Computed values

When an F atom (bonded to Hf of the surface) of reacted SF4 (split into F3S (on Hf and O) and F (on Hf)) on clean m-HfO2(-111) (θ = 0.76 nm⁻²) is calculated with HSE06 ΔSCF on r²SCAN+rVV10 geometries (remark: not checked against measurements; other products may be lower), the ΔBE F 1s vs. gaseous SF4 reference averaged over 4 F atoms bonded to S is -4.66 eV.

When P on N's site next to interstitial Be in wurtzite GaN in P63mc (charge +2, atom: Ga with 3 N at 1.89 to 2.03 Å, 1 P at 2.20 Å and 1 Be at 2.59 Å, 2.2 Å from the defect) is calculated with PBEsol ΔSCF on r²SCAN geometries (remark: such values missed their lab check, which had only other elements), the ΔBE(Ga 2p) vs. defect-free bulk is 0.85 eV.

When the recoil ejection of O from the surface of fluorinated C-type Y2O3(111) with 3.1 bridging F per nm² (outward normal impulse on the oxygen atom, bound to the surface via 3 yttrium neighbors and recessed 0.55 Å from the highest atom, 1.94 nm² simulation cell at 0 K) is calculated with r²SCAN+rVV10 on r²SCAN geometries (remark: not checked against measurements), the unrelaxed binding energy of O (cost of removal as a neutral atom, all atoms fixed) is 9.70 eV.

When Ga on Ta's site in TaN in P-62m (the lowest of the inequivalent sites) is calculated with optB86b-vdW on r²SCAN geometries (remark: not checked against measurements; may not be converged with the cell's size), the dissolution energy of Ga with elemental bulk Ga and Ta as reference states is 3.14 eV.

We ran HSE06 on substitutional Li on the Zn site neighboring substitutional Ag on the Zn site in zinc monoxide (ZnO) (charge -1, spin 1/2, about Cs symmetry, nucleus: O with 3 Zn at 1.94 to 1.95 Å and 1 Ag at 2.31 Å, 2.31 Å from the atom with the most spin, mean of 2 alike) (remark: the sign means little, as η is near 1) and found that its e²qQ/h for ¹⁷O is 1.07 MHz and its EFG asymmetry (Vxx − Vyy)/Vzz is 0.94.

When the reaction Ru(CH2CHCHCH2)(PhEt)* → Ru(CH2CHCHCH)(PhEt)* + H* on Ru(10-15) precovered with 5.9 CO per nm² (1.69 nm² cell, PhEt: ethylbenzene) is calculated with harmonic transition-state theory on optB88-vdW//rev-vdW-DF2 (remark: the same calculation in rev-vdW-DF2 missed its lab check on clean surfaces' barriers; an adsorbed state may be short-lived; may be too fast, as any rise to the separated fragments isn't counted), the log10(kf/s⁻¹) at 200 °C is 5.7, the log10(kf/s⁻¹) at 300 °C is 6.9 and the log10(kf/s⁻¹) at 400 °C is 7.7.

We ran LAK on r²SCAN geometries on an In atom (bonded to 5 O; 3.41 Å from the defect) at interstitial H (charge -1; as a hydroxyl; nearest metals Zn at 2.2 Å, In at 2.3 Å, In at 2.6 Å, In at 2.8 Å and In at 3.4 Å) in a-InZnO (In:Zn = 5:1) (remark: such values missed their lab check, which had only other elements; a learned potential made the glass; it may ionize in a larger cell; metals trap two of the electrons, and in HSE06 such forms are almost never as stable as charge +1) and found that its indium-115 quadrupolar coupling C_Q is -63 MHz.

When Zn substituting for one Ti atom 2.8 Å beneath the Si/Ti-terminated (131) surface of C54 TiSi2 (c > b > a cell setting) is calculated with BEEF-vdW on rescaled rev-vdW-DF2 geometries (remark: the same calculation in rev-vdW-DF2 missed its lab check on pure metals), the formation energy of substitutional Zn on the Ti site (referenced to the elemental solids) is 3.38 eV and the segregation energy relative to the equivalent site 4.6 Å below the surface (negative if this site is favored) is 0.23 eV.

We ran ωB97M-V/C-PCM//B3LYP-D4 on OH⁻-mediated Zr–O bond cleavage in the ZrF3-OSi(OH)3 cluster model of zirconium silicate in aqueous solution (explicit solvation by 3 extra waters, 1 molar etchant, hydrolytic mechanism) (remark: this method missed its lab check; the metal has fewer neighbors than in many solids, so may react far more easily than its film; the metal may hold too few waters; ωB97M-V's barriers on metals are below measured ones; forms with a further bridge, which can be much lower, were left out) and found that its Gibbs free energy of activation ΔG‡ at 25 °C for the greatest climb from the reactants or any previously reached minimum is 63.1 kJ/mol and its common logarithm of the transition-state theory (TST) rate per bond per second in 1 molar etchant at 25 °C is 1.7.

We ran r²SCAN+rVV10//rev-vdW-DF2 on the reaction H2* → 2 H* on Si-terminated PtSi(011) (axes b < a < c) precovered with 6.3 Cl per nm² (surface cell area 1.58 nm²) (remark: the same calculation in rev-vdW-DF2 missed its lab check on clean surfaces' barriers; the surface itself rearranges) and found that its reaction barrier measured from the adsorbed reactant is 0.57 eV, its reverse barrier referenced to the products adsorbed separately is 0.73 eV, its Ea,app (from the gas-phase reactant) is 0.54 eV and its transition-state energy relative to that on the clean surface, both referenced to the gas phase is 0.28 eV.

We ran PBEsol on rescaled r²SCAN geometries on one boron atom introduced into the amorphous Ta2N structure (in one cell, at the most stable site, with nearby atoms Ta 2.30, Ta 2.33, Ta 2.40, Ta 2.42, Ta 2.43, Ta 2.44, Ta 2.56, Ta 2.62 Å away, without zero-point energy) (remark: not checked against measurements; a site's energy may be too low, if the glass itself settled; a most stable site has a host atom moved to another place, and a lower one may have been missed; a learned potential made the glass) and found that its lowest-energy-site solution energy per atom vs. α-rhombohedral B is -1.88 eV.

We ran r2SCAN on a dangling bond on an As atom back-bonded to two Ga atoms close to the As-terminated GaAs(001)/Al2O3 interface (0.7 Å into the GaAs from interface 1, the upper As-terminated (001) face of GaAs against Al2O3, total charge 0, reaction: As-H → bare As + H on a nearby anion) (remark: one path at one site in one model; only H's modes are counted; not checked against measurements) and found that its vibrational zero-point term in the forward activation barrier for ¹H is -0.071 eV, its change in forward barrier height due to zero-point energy, deuterated is -0.050 eV, its zero-point energy correction to the reverse barrier for hydrogen is -0.146 eV, its ZPVE correction to the reverse reaction barrier with D is -0.103 eV, its zero-point energy correction to the reaction energy, with hydrogen is 0.075 eV and its ZPE correction to the reaction energy (D) is 0.053 eV.

We ran RPBE//rev-vdW-DF2 on the reaction Si2H6* → 2 SiH3* on Si-terminated tetragonal MoSi2(112) precovered with 4.8 Cl per nm² (1.24 nm² cell) (remark: the surface itself rearranges; the layer rearranges into a higher form than its reference, and a lower one may exist; DFT didn't follow the whole path; further bonds break past the saddle) and found that its reverse barrier referenced to the products adsorbed separately is 1.28 eV, its Ea,app (from the gas-phase reactant) is 2.04 eV and its transition-state energy relative to that on the clean surface, both referenced to the gas phase is 1.10 eV.

When substitutional In on the N site in vanadium(III) nitride (VN) in P-6m2 is calculated with r2SCAN (remark: not checked against measurements; a structure wasn't relaxed in its final electronic state), the dissolution energy of In with bulk In and N2 as reference states is 13.54 eV.

When 3C-SiC (F-43m) containing 3.0×10²¹ cm⁻³ of substitutional Pb_C (6.25% of the C sublattice) (without spin-orbit coupling, periodic arrangement of neutral dopant atoms, undoped bulk r2SCAN cell dimensions) is calculated with TASK on r²SCAN geometries (remark: not checked against measurements; the doped cell is a semimetal; the valence band edge is ill-defined), the theoretical average energy of the next-to-lowest dopant band within the band gap, referenced to the valence-band maximum is 1.07 eV, the theoretical E − EV at the bottom of the second-lowest in-gap impurity band is 0.71 eV, the theoretical top of the second-lowest impurity band in the band gap, measured from the valence band maximum is 1.50 eV, the occupation fraction of the 2nd-lowest gap-state impurity band is 99 %, the share on Pb of the second-lowest impurity band in the gap is 32 % and the Pb-neighbor fraction of the second-lowest IB in the gap is 20 %.

When the etch step (*Ge)GeCl3 → *GeCl + GeCl2(g) (GeCl2 leaving) on H-terminated Ge(111) (one H per surface Ge atom) (1.25 nm² surface cell) is calculated with r²SCAN+rVV10 (remark: this method missed its lab check on desorption), the reaction energy for infinitely separated products is 1.13 eV and the desorption energy of the gas-phase product is 0.53 eV.